Simulation summary

With HSE06 hybrid DFT, we obtain for N on O's site next to a vacancy of O in InGaZnO4 [P2/m] (with its cations ordered, in its lowest form at each charge) (remark: not checked against measurements) a relaxation volume (charge +1, Fermi level at the valence band top) of 3.0 Å³, a relaxation volume (charge +1, Fermi level at the conduction band bottom) of 6.7 Å³, a slope of the formation energy with tensile biaxial strain in the (001) plane (charge +1, Fermi level at the valence band top) of -87 meV/% and a slope of the formation energy with tensile strain under uniaxial stress along [100] (charge +1, Fermi level at the valence band top) of -68 meV/%.
Calculations on the H interstitial paired with a Mg-for-Ga substitution (H(i)–Mg(Ga)) in monoclinic gallium oxide (lowest-energy configuration for each charge state) with HSE06 hybrid DFT (remark: not checked against measurements) yield a relaxation volume (charge +1, Fermi level at the valence band top) of 5.7 Å³ and a relaxation volume (charge +1, Fermi level at the conduction band bottom) of 13.1 Å³.
Calculations on Mg on Al's site next to interstitial H in α-Al2O3 [R-3c] (in its lowest form at each charge) with HSE06 hybrid DFT (remark: the pair may not be bound; not checked against measurements) yield a relaxation volume (charge -2, Fermi level at the valence band top) of 10.6 Å³, a relaxation volume (charge -2, Fermi level at the conduction band bottom) of -5.8 Å³, a slope of the formation energy with tensile biaxial strain in the (001) plane (charge -2, Fermi level at the valence band top) of -577 meV/%, a slope of the formation energy with tensile strain under uniaxial stress along [100] (charge -2, Fermi level at the valence band top, minimum over orientations) of -227 meV/% and a slope of the formation energy with tensile strain under uniaxial stress along [100] (charge -2, Fermi level at the valence band top, maximum over orientations) of -187 meV/%.
Calculations on a Ta-for-Ti substitution (TaTi) in rock-salt titanium carbide with RPBE (remark: not checked against measurements) yield a relaxation volume of 2.2 Å³, a slope of the formation energy with tensile biaxial strain in the (001) plane of -50 meV/% and a slope of the formation energy with tensile strain under uniaxial stress along [100] of -20 meV/%.
Calculations on an O vacancy paired with a Si-for-Hf substitution (VO–SiHf) in hafnium oxide (HfO2) [Pca21, #29] (lowest-energy configuration for each charge state) with r2SCAN meta-GGA (remark: not checked against measurements) yield a relaxation volume (charge +1, Fermi level at the valence band top) of -9.6 Å³ and a relaxation volume (charge +1, Fermi level at the conduction band bottom) of -7.8 Å³.
With RPBE, we obtain for a substitutional Sb atom (SbCo) in hcp cobalt (remark: this method missed its lab check) a relaxation volume of 8.8 Å³, a slope of the formation energy with tensile biaxial strain in the (001) plane of -146 meV/% and a slope of the formation energy with tensile strain under uniaxial stress along [100] of -41 meV/%.
Calculations on a Ge-for-Hf substitution (GeHf) in zircon-type hafnium silicate (lowest-energy configuration for each charge state) with DD-r²SCAN (remark: not checked against measurements) yield a relaxation volume (charge -2, Fermi level at the valence band top) of 11.2 Å³, a relaxation volume (charge -2, Fermi level at the conduction band bottom) of 3.4 Å³, a slope of the formation energy with tensile biaxial strain in the (001) plane (charge -2, Fermi level at the valence band top) of -208 meV/% and a slope of the formation energy with tensile strain under uniaxial stress along [100] (charge -2, Fermi level at the valence band top) of -99 meV/%.
Calculations on a substitutional Cr atom (CrGe) in diamond-cubic germanium [Fd-3m, #227] (lowest-energy configuration for each charge state) with r2SCAN meta-GGA yield a relaxation volume (charge -1, Fermi level at the valence band top) of 3.0 Å³, a relaxation volume (charge -1, Fermi level at the conduction band bottom) of -4.4 Å³, a slope of the formation energy with tensile biaxial strain in the (001) plane (charge -1, Fermi level at the valence band top, minimum over orientations) of -56 meV/%, a slope of the formation energy with tensile biaxial strain in the (001) plane (charge -1, Fermi level at the valence band top, maximum over orientations) of 1 meV/%, a slope of the formation energy with tensile strain under uniaxial stress along [110] (charge -1, Fermi level at the valence band top, minimum over orientations) of -71 meV/% and a slope of the formation energy with tensile strain under uniaxial stress along [110] (charge -1, Fermi level at the valence band top, maximum over orientations) of 16 meV/%.
With DD-r²SCAN, we obtain for an O vacancy paired with an As-for-Si substitution (VO–AsSi) in α-quartz silica [P3221, #154] (lowest-energy configuration for each charge state) (remark: not checked against measurements) a relaxation volume (charge -1, Fermi level at the valence band top) of 4.7 Å³, a relaxation volume (charge -1, Fermi level at the conduction band bottom) of -15.9 Å³, a slope of the formation energy with tensile biaxial strain in the (001) plane (charge -1, Fermi level at the valence band top) of -20 meV/%, a slope of the formation energy with tensile strain under uniaxial stress along [100] (charge -1, Fermi level at the valence band top, minimum over orientations) of -38 meV/% and a slope of the formation energy with tensile strain under uniaxial stress along [100] (charge -1, Fermi level at the valence band top, maximum over orientations) of 21 meV/%.
Calculations on a Ti vacancy paired with a Si-for-Ti substitution (VTi–SiTi) in anatase titanium dioxide (minimum-energy geometry along the jump path) with HSE06 hybrid DFT (remark: a rival form or path lies close; not checked against measurements) yield a relaxation volume (charge -4, Fermi level at the valence band top) of -2.4 Å³ and a relaxation volume (charge -4, Fermi level at the conduction band bottom) of -1.5 Å³.
Calculations on the Li interstitial paired with a substitutional Zn atom (Li(i)–Zn(Si)) in diamond cubic silicon [Fd-3m, #227] (lowest-energy configuration for each charge state) with DD-r²SCAN yield a relaxation volume (charge 0) of 7.5 Å³, a slope of the formation energy with tensile biaxial strain in the (001) plane (charge 0, minimum over orientations) of -67 meV/%, a slope of the formation energy with tensile biaxial strain in the (001) plane (charge 0, maximum over orientations) of -54 meV/%, a slope of the formation energy with tensile strain under uniaxial stress along [110] (charge 0, minimum over orientations) of -56 meV/% and a slope of the formation energy with tensile strain under uniaxial stress along [110] (charge 0, maximum over orientations) of 5 meV/%.
Calculations on a Ni-for-Si substitution (NiSi) in tantalum disilicide (TaSi2) [P6222, #180] with r2SCAN meta-GGA yield a relaxation volume (243-site supercell) of 0.1 Å³, a distance from the defect atom to the nearest Si atom of 2.44 Å and a Bader charge of the Ni defect atom of -0.45 e.
Calculations on an As-for-O substitution (AsO) in wurtzite zinc oxide [P63mc, #186] (lowest-energy configuration for each charge state) with DD-r²SCAN (remark: not checked against measurements) yield a relaxation volume (charge -1, Fermi level at the valence band top) of 15.7 Å³, a relaxation volume (charge -1, Fermi level at the conduction band bottom) of 13.2 Å³, a slope of the formation energy with tensile biaxial strain in the (001) plane (charge -1, Fermi level at the valence band top) of -142 meV/% and a slope of the formation energy with tensile strain under uniaxial stress along [100] (charge -1, Fermi level at the valence band top) of -39 meV/%.
Calculations on the H interstitial paired with the H interstitial (H(i)–H(i)) in cubic zinc sulfide (lowest-energy configuration for each charge state) with r2SCAN meta-GGA (remark: not checked against measurements) yield a relaxation volume (charge 0) of 6.9 Å³, a slope of the formation energy with tensile biaxial strain in the (001) plane (charge 0, minimum over orientations) of -35 meV/%, a slope of the formation energy with tensile biaxial strain in the (001) plane (charge 0, maximum over orientations) of -23 meV/%, a slope of the formation energy with tensile strain under uniaxial stress along [110] (charge 0, minimum over orientations) of -18 meV/% and a slope of the formation energy with tensile strain under uniaxial stress along [110] (charge 0, maximum over orientations) of -12 meV/%.
Calculations on Be on Ta's site in Ta [Im-3m] with r2SCAN meta-GGA (remark: the same calculation in PBEsol missed its lab check) yield a relaxation volume of -6.8 Å³, a slope of the formation energy with tensile biaxial strain in the (110) plane of 82 meV/% and a slope of the formation energy with tensile strain under uniaxial stress along [100] of 21 meV/%.
Calculations on an O vacancy paired with a F-for-O substitution (VO–FO) in tetragonal rutile tin dioxide (minimum-energy geometry along the jump path) with r2SCAN meta-GGA (remark: the pair may not be bound; a rival form or path lies close; not checked against measurements) yield a relaxation volume (charge +3, Fermi level at the valence band top) of 2.1 Å³ and a relaxation volume (charge +3, Fermi level at the conduction band bottom) of 27.8 Å³.
Calculations on a substitutional Sc atom (ScNb) in niobium (Nb) [Im-3m, #229] with r2SCAN meta-GGA yield a relaxation volume (216-site supercell) of 4.0 Å³, a distance from the defect atom to the nearest Nb atom of 2.94 Å and a Bader charge of the Sc defect atom of 1.30 e.
With r2SCAN meta-GGA, we obtain for the Ag interstitial (Ag(i)) in cobalt disilicide (CoSi2) [Fm-3m, #225] a relaxation volume (192-site supercell) of 14.6 Å³, a distance from the defect atom to the nearest Si atom of 2.53 Å and a Bader charge of the Ag defect atom of -0.21 e.
Calculations on a Ru-for-Al substitution (RuAl) in nickel monoaluminide (NiAl) [Pm-3m, #221] with r2SCAN meta-GGA yield a relaxation volume (216-site supercell) of 1.6 Å³, a distance from the defect atom to the nearest Ni atom of 2.56 Å and a Bader charge of the Ru defect atom of -0.85 e.
Calculations on vacancy-trapped nitrogen in tungsten (W) [Im-3m, #229] (N adjacent to 5 W) with r2SCAN meta-GGA (remark: rough, from a coarse k-mesh) yield a relaxation volume of -3.5 Å³.
Calculations on a W-for-Cu substitution (WCu) in CuAl intermetallic [C2/m, #12] (2a sublattice of Cu, cell setting with β = 125°) with r2SCAN meta-GGA yield a relaxation volume (240-site supercell) of 11.4 Å³, a distance from the defect atom to the nearest Al atom of 2.56 Å and a Bader charge of the W defect atom of -2.51 e.
Calculations on a Mn-for-Ga substitution (MnGa) in CuAu-I ordered InGaAs2 [P-4m2, #115] (ordered alloy, ground-state structure in each charge state) with DD-r²SCAN (remark: not checked against measurements) yield a relaxation volume (charge -1, Fermi level at the valence band top) of 4.3 Å³, a relaxation volume (charge -1, Fermi level at the conduction band bottom) of -11.7 Å³, a slope of the formation energy with tensile biaxial strain in the (001) plane (charge -1, Fermi level at the valence band top) of -1 meV/% and a slope of the formation energy with tensile strain under uniaxial stress along [100] of the tetragonal cell (charge -1, Fermi level at the valence band top) of 0 meV/%.
Calculations on Cu on Ga's site next to a vacancy of As in zinc-blende GaAs [F-43m] (in its lowest form at each charge) with HSE06 hybrid DFT yield a relaxation volume (charge +1, Fermi level at the valence band top) of 14.6 Å³, a relaxation volume (charge +1, Fermi level at the conduction band bottom) of 33.3 Å³, a slope of the formation energy with tensile biaxial strain in the (001) plane (charge +1, Fermi level at the valence band top) of -75 meV/%, a slope of the formation energy with tensile strain under uniaxial stress along [110] (charge +1, Fermi level at the valence band top, minimum over orientations) of -55 meV/% and a slope of the formation energy with tensile strain under uniaxial stress along [110] (charge +1, Fermi level at the valence band top, maximum over orientations) of -19 meV/%.
Calculations on a Cl-for-Si substitution (ClSi) in pentamolybdenum trisilicide (Mo5Si3) [I4/mcm, #140] (the 8h Si site) with r2SCAN meta-GGA yield a relaxation volume (192-site supercell) of 3.1 Å³, a distance from the defect atom to the nearest Mo atom of 2.43 Å, a displacement of the Cl defect atom from the center of its site of 0.56 Å and a Bader charge of the Cl defect atom of -0.87 e.